First-principles data

We ran r2SCAN on CuSiPS (R3m) and found that its mean atomic volume is 18 Å³ per atom.
When B1 silver bromide is calculated with r2SCAN, the ε_elec from r2SCAN is 5.32. In the lab, it shows an electronic permittivity of 4.6.
We ran r2SCAN on the nickel beryllium hydride Ni₂BeH (I4̄m2) and found that its formation energy per atom is -0.2 eV per atom.
We ran r2SCAN+rVV10 on ClCs₂F₅Pb₂ (Imm2) and found that its frequency of the softest optical mode at the Brillouin-zone center is 38 cm^-1, its max. Gamma-point phonon frequency (incl. LO/TO splitting) is 409 cm^-1 and its average frequency of the IR-active modes is 70 cm^-1.
We ran r2SCAN+rVV10, from the optical spectrum on Ag₃BCs₂H₄ (P3) and found that its free-carrier plasma frequency ωp is 4.17 eV.
When the platinum lead antimonide Pt₂PbSb (P6̄m2) is calculated with r2SCAN, the width of the hyperbolic energy window is 0.00 eV, the chroma √(a*² + b*²) is 7, the CIELAB lightness is 85, the a* (redness/greenness) is 2, the yellowness (b*) is 6 and the lowest principal plasma energy is 5.36 eV.
We ran HSE06 on BaNNbO₂ (Pma2) and found that its formation energy per atom is -2.3 eV per atom.
We ran r2SCAN on huntite-type Al₃B₄O₁₂Sm (temperature: 300) and found that its lattice contribution to the c-axis thermal conductivity at 300 K from Boltzmann transport theory at the r2SCAN level is 9.83 W/m·K.
We ran r2SCAN on LaRu₆Pd₂Ga₈ intermetallic (I4/mmm) and found that its calculated VBM–CBM gap is 0.0 eV.
When the cesium lithium lead telluride CsLiPb₂Te₃ (R3m) is calculated with r2SCAN+rVV10, the static dielectric constant ε0 is 25.
When CsRuBr3 (P63/mmc) is calculated with r2SCAN, the mean atomic volume is 31 Å³ per atom.
When LiCd intermetallic (Pm3̄m) is calculated with r2SCAN, the magnetic moment per atom is 0.0 μB per atom.